[r²SCAN+rVV10] amorphous hydrogenated silicon with 10 at.% hydrogen content (simulated as H₁₂Si₁₀₈), one HF molecule, site of lowest insertion energy in one supercell, nearest atom of the unperturbed glass 2.43 Å from its center, tightest contact H–H 1.60 Å, thermal motion neglected (remark: a learned potential made the glass; for the intact gas, which may also react with the glass): harmonic wavenumber ν̃ of the highest-frequency guest mode in a rigid glass matrix = 3710 cm^-1, 2nd highest harmonic frequency from the guest-only partial Hessian = 390 cm^-1, 3rd largest harmonic wavenumber of the guest species with the host immobilized = 380 cm^-1, guest harm. vib. freq. (4th highest, glass fixed) = 120 cm^-1, guest harm. vib. freq. (5th highest, glass fixed) = 50 cm^-1, guest harm. vib. freq. (6th highest, glass fixed) = 40 cm^-1
[r²SCAN+rVV10] borophosphosilicate glass (BPSG) with 3 B and 2 P atoms per 14 Si atoms (Si₂₈B₆P₄O₇₅ cell), one CH4 molecule, at rest in the lowest-energy site of one cell, centered 3.03 Å from the nearest atom of the pristine glass, shortest contact H–O 2.47 Å (remark: the glass is a bond-switching model): harmonic wavenumber ν̃ of the highest-frequency guest mode in a rigid glass matrix = 3170 cm^-1, 2nd highest harmonic frequency from the guest-only partial Hessian = 3140 cm^-1, 3rd largest harmonic wavenumber of the guest species with the host immobilized = 3110 cm^-1, guest harm. vib. freq. (4th highest, glass fixed) = 3010 cm^-1, guest harm. vib. freq. (5th highest, glass fixed) = 1550 cm^-1, guest harm. vib. freq. (6th highest, glass fixed) = 1540 cm^-1
[r²SCAN+rVV10] Si₂N₂O in the amorphous state, one Ne atom, at rest in the lowest-energy site of one cell, centered 3.19 Å from the nearest atom of the pristine glass, shortest contact Ne–O 3.19 Å (remark: a learned potential made the glass): harmonic wavenumber ν̃ of the highest-frequency guest mode in a rigid glass matrix = 70 cm^-1, 2nd highest harmonic frequency from the guest-only partial Hessian = 40 cm^-1, 3rd largest harmonic wavenumber of the guest species with the host immobilized = 30 cm^-1
[r²SCAN+rVV10] porous organosilicate glass (SiCOH) with two methyl groups to three Si (modelled as Si27C18O45H54), one triplet O2 molecule, at one cell's lowest site, centred 2.89 Å from the nearest atom of the undisturbed glass, closest contact O to H 2.77 Å, at rest (remark: the glass is a bond-switching model; the search can miss sites where the gas takes an electron or reacts): harmonic wavenumber ν̃ of the highest-frequency guest mode in a rigid glass matrix = 1630 cm^-1, 2nd highest harmonic frequency from the guest-only partial Hessian = 70 cm^-1, 3rd largest harmonic wavenumber of the guest species with the host immobilized = 70 cm^-1, guest harm. vib. freq. (4th highest, glass fixed) = 50 cm^-1, guest harm. vib. freq. (5th highest, glass fixed) = 40 cm^-1